formula; case; method; remark; calculated band centre of the majority-spin Pb s impurity band in the band gap above the VBM [eV]; calculated minimum energy of the majority-spin Pb s impurity band in the band gap, measured from the valence-band edge [eV]; calculated top of the majority-spin Pb s impurity band in the band gap, measured from the valence band maximum [eV]; filling fraction of the majority-spin Pb s state in the bandgap [%]; localisation on Pb of the majority-spin Pb s defect level in the gap [%]
AlN (P63mc) with Pb on 2.78% of the Al sites (1.3×10²¹ cm⁻³); periodic array of neutral dopants, at the undoped r2SCAN lattice, no spin-orbit coupling; r²SCAN; not checked against measurements; 2.67; 2.50; 2.76; 100; 34